Calculated properties

According to r2SCAN, Pt3TiCa2Si4 (P-4m2) has an interband ε2 (3 eV) of 7.6 and an interband ε2 (5 eV) of 7.7.
According to r2SCAN, Al3GaAg4La2 (P-4m2) has a reflectance (450 nm) of 51 %, a reflectance (550 nm) of 55 %, a reflectance (633 nm) of 58 % and a reflectance (650 nm) of 58 %.
At the r2SCAN+rVV10 level, CoY5Sb2 (Pnma) shows an elastic constant (C44) of 55.0 GPa, an elastic constant (C55) of 32.9 GPa and an elastic constant (C66) of 51.4 GPa.
According to r2SCAN, Bi2Sc3Se (Fddd) has a states at Fermi level with spin-orbit coupling of 0.46 per eV per atom.
According to r2SCAN, the 193Ir Mössbauer spectrum of HfZr2Ir2PdAl3 (Amm2) has an isomer shift against Ir metal (Ir) of 1.77 mm/s.
At the r2SCAN level, ScHgTlF6 (P312) shows a formation energy of -2.82 eV/atom.
At the r2SCAN level, V2Fe3Co4 (C2/m) shows a formation energy of -0.08 eV/atom.
According to r2SCAN, PdCoV (C2/m) has a bulk modulus of 204 GPa.
According to r2SCAN, Mo3Ta (Imma) has a permittivity at 633 nm (ε1) of -2.1 and a permittivity at 633 nm (ε2) of 28.
According to r2SCAN shifted to the HSE06 gap + spin-orbit coupling, CuYPbSe3 (Cmcm) has a refractive index at 589 nm (along a) of 4.18, a refractive index at 589 nm (along b) of 4.03 and a refractive index at 589 nm (along c) of 3.79.
According to r2SCAN, GaTaO4 (I41md) has a nearest neighbours (Ta–O) of 1.93 Å and a nearest neighbours (Ga–O) of 1.96 Å.
At the r2SCAN+rVV10 level, MnCoSe2 (P-4m2) shows an elastic constant (C11) of 54.6 GPa, an elastic constant (C12) of 17.6 GPa, an elastic constant (C13) of 15.6 GPa, an elastic constant (C33) of 23.5 GPa, an elastic constant (C44) of 13.2 GPa and an elastic constant (C66) of 26.5 GPa.